Crystal & Space group & Case & Functional & Remark & Formation energy per atom [eV per atom] \\
\hline
HfWTi2O8 & C222, orthorhombic & - & revPBE & doubtful: it includes the strain energy of another functional's geometry & -2.67 \\
Sn5Si9 & R3m, rhombohedral & - & PBE & - & 0.15 \\
GeSb2SeTe3 & - & isolated sheet & r2SCAN & doubtful: it includes the strain energy of another functional's geometry & -0.13 \\
Li2H2OS & Pm, monoclinic & - & PBE & - & -1.07 \\